Computed values

r²SCAN+rVV10 gives a W atom (bonded to 4 N, and to 2 O of the surface) of intact adsorbed W(NtBu)2(NMe2)2 on clean α-Al₂O₃(0001) (0.73 nm⁻² coverage) a shortest bond length W-N of 1.75 Å, a longest bond length W-N of 2.20 Å, a shortest bond length W-O (to the surface) of 2.40 Å, a longest bond length W-O (to the surface) of 2.66 Å and a height above the adsorbate-free surface's top heavy atom of 2.1 Å.